DFT results

- underdense amorphous InGaZnO4 of density 5.24 g/cm³, O atom (bonded to 2 In, 1 Ga and 1 Zn; 2.02 Å from the defect) at interstitial H (charge -1; as a hydroxyl; nearest metals Ga at 2.4 Å, Zn at 2.5 Å, Ga at 2.6 Å, Zn at 2.6 Å and Zn at 3.0 Å): r2SCAN meta-GGA (remark: such values missed their lab check; a learned potential made the glass; metals trap two of the electrons, and in HSE06 such forms are almost never as stable as charge +1; includes a lasting rearrangement of the glass) C_Q (e²qQ/h) of ¹⁷O -3.19 MHz, asymmetry parameter η of the electric field gradient tensor 0.52